Computed values

Crystal & Symmetry & Theory & Remark & Result \\
\hline
GaAu$_{2}$NiSc$_{4}$ & R$\bar{3}$m & HSE & without LO-TO splitting & highest-frequency Γ mode without LO–TO splitting 235 cm-1 \\
In$_{4}$HgP$_{4}$Te & R3m & HSE & - & calculated band gap 0.3 eV \\